DFT results

AgLaO2 [R-3m] / DFT-HSE06 / bulk modulus 98 GPa
FeIr5In4 [P4/mmm] / DFT-PBEsol / bulk modulus 207 GPa